DFT results

When aqueous [La(H3SiO4)(OH)(H2O)6]⁺ (square antiprismatic, singlet, ligand bound by 1 O, protonated at O ×3; ligand, in any protonation state: silicate) is calculated with B3LYP-D4/C-PCM with 12 explicit outer waters, the dav(La–O_ligand) is 2.439 Å, the average La–OH bond length is 2.485 Å, the average La–O distance to the coordinated water molecules is 2.713 Å, the number of solute–outer water hydrogen bonds with the solute as donor is 12 and the number of hydrogen bonds accepted from outer-sphere water molecules is 8.